Computed values

Q: What does r2SCAN meta-GGA give for ZrGeSiN₄ (space group #74) (under biaxial strain of -0.5% in the (001) plane)?
A: The me* is 0.41 m0.

Q: What does DFT (PBEsol) give for ScAgO₂ (space group #194) (in the LuAgO₂ lattice)?
A: The me* is 0.58 m0.

Task: estimate the DFT (PBEsol) result for TlMgSbBr₆ (space group #163) (remark: doubtful).
Answer: me* 0.67 m0

Task: estimate the r²SCAN+D3(BJ)-ATM result for C₉H₆FNO₃Te (space group #2).
Answer: me* 3.15 m0

Q: What does rSCAN give for Mn₃WO₆ (space group #148) (uniaxially strained by -1.5% along [112̄0]) (remark: not the ground state; doubtful)?
A: The me* is 1.77 m0.

Q: What does r2SCAN meta-GGA give for Ba₂SrS₃ (space group #164)?
A: The me* is 0.44 m0.

Task: estimate the rev-vdW-DF2 result for Hf₂SnSSe₅ (space group #156) (under biaxial strain of +2% in the (0001) plane).
Answer: me* 0.47 m0

Task: estimate the HSE06+D3 result for C₆HI₂N₃O₆ (space group #5) (remark: doubtful).
Answer: me* 3.89 m0

Task: estimate the DFT (PBEsol) result for Ge₂PN₃ (space group #4).
Answer: me* 0.60 m0

Q: What does r2SCAN meta-GGA give for Ag₂CdCl₄ (space group #12) (in the K₂CdCl₄ lattice)?
A: The me* is 0.37 m0.

Task: estimate the r2SCAN meta-GGA result for Mg2Cd5STe6 (space group Cm) (+2% uniaxial strain along [010]).
Answer: me* 0.14 m0

Q: What does DFT-LDA give for Au2AlGaO4 (space group R-3m) (remark: doubtful: the gap is so narrow that the bands may be inverted)?
A: The me* is 0.48 m0.

Task: estimate the rev-vdW-DF2 result for AgC4N3 (space group Ima2) (at 2 GPa) (remark: doubtful).
Answer: me* 3.63 m0

Q: What does r²SCAN+D3(BJ) give for GaBN₂ (space group #187) (at a pressure of 2 GPa)?
A: The me* is 0.51 m0.

Task: estimate the HSE06 hybrid DFT result for ZnAlSbSe (space group #160).
Answer: me* 0.14 m0

Q: What does r²SCAN+rVV10 give for InCoI₃ (space group #12) (remark: doubtful)?
A: The me* is 2.60 m0.